First-principles data

## Al3In2P5 in R3m, -2% biaxial strain parallel to (0001)
DFT-LDA results
calculated electronic band gap: 0.82 eV

## AuAgNa2Te2 in Ama2
HSE03 results
calculated electronic band gap: 0.30 eV

## Al8Cu in I4/mmm, -1% biaxial strain parallel to (001)
HSE06 hybrid DFT results
calculated electronic band gap: 0.00 eV

## Pt2WSSe5 in P3m1
HSE06 hybrid DFT results
calculated electronic band gap: 0.00 eV

## GaCuZr in P63/mmc
optB88-vdW results
calculated electronic band gap: 0.00 eV

## Os2BC in P-6m2
EV93 results
calculated electronic band gap: 0.00 eV

## GaAgS2 in P3m1, +3% axial strain in the [11-20] direction
DFT-LDA results
calculated electronic band gap: 0.43 eV
expt.: unstrained GaAgS2 (I-42d): band gap 2.62 eV (298 K)

## ZnSiSe in P3m1
DFT-LDA results
calculated electronic band gap: 0.00 eV